Formula & Case & Theory & Remark & Result \\
\hline
surface reaction CHOH_ads → CH_ads + OH_ads over Rh(100) & - & harmonic transition-state theory on rev-vdW-DF2 & this method missed its lab check on barriers & decadic logarithm of the forward rate coefficient in s⁻¹ at 200 °C 8.2; decadic logarithm of the forward rate coefficient in s⁻¹ at 300 °C 9.0; decadic logarithm of the forward rate coefficient in s⁻¹ at 400 °C 9.5; lg(k$_{rev}$/s⁻¹) at 300 °C, site-normalised, unit coverages 0.5 \\
Al vacancy near the interface of Al$_{0.25}$Ga$_{0.75}$N strained in-plane to the GaN(0001) lattice & 3.5 Å into the Al$_{0.25}$Ga$_{0.75}$N from interface 2, the N-face (000$\bar{1}$) of GaN against Al$_{0.25}$Ga$_{0.75}$N, site bonded to 4 N & HISS & one site in one model; the defect moves or rebonds away from this site; the same calculation in HSE06 missed its lab check & thermodynamic charge transition level ε(+4/+3) referenced to the GaN valence band maximum 0.44 eV; thermodynamic charge transition level ε(+3/0) referenced to the GaN valence band maximum 1.07 eV \\